compound, system, theory, remark, result
"amorphous multicomponent oxide with In, Ga and Zn cations in a mole ratio of 10:1:1", "O atom (bonded to 2 In and 1 Ga at 1.84 to 2.13 Å), sample 1, generated by quenching, no defect introduced", r²SCAN with semicore states, such values missed their lab check; a learned potential made the glass, ¹⁷O C_Q 3.30 MHz
gas-phase reaction POCl3 → POCl2 + Cl, -, CCSD(T)//PBE0-D3(BJ), -, "bond dissociation enthalpy, ΔH_298 354.9 kJ/mol"